r²SCAN predicts that ordered AlP0.6As0.4 (I-4m2) ((110) in-plane biaxial strain of -1.5%) has a static permittivity of 10. PBE+D3(BJ) predicts that Zn2Sn2Se3Te3 (Cm) has a mean distance from the Sn site to its 5 nearest neighbours of 2.855 Å. GFN1-xTB (tight binding) predicts that ZrSi7C8 (P3m1) has a mean electron mass of 1.70 electron masses. HSE predicts that magnesium cadmium manganese sulfide (MgCd2MnS4) (Pm) has a net moment of 0.6 μB per atom. GW (G0W0 from PBEsol) predicts that In2GaAlN4 (P3m1) (+0.5% biaxial strain in the (0001) plane) has a calculated smallest direct gap of 1.141 eV. PBEsol0 predicts that a 2D form of As6SSe4Te4 (at the lattice parameters of Sb6SSe4Te4) (remark: doubtful: a control may not isolate what it is meant to, or may not be quite as described) has an electron affinity of 4.1 eV. GGA-PBEsol gives ZrHf2C2Si (P3m1) ((0001) in-plane biaxial strain of -1.2%) a volume of 14 Å³ per atom. GGA-PBEsol predicts that Ru4PbSi3 (R3) has an energy of formation of -0.3 eV per atom.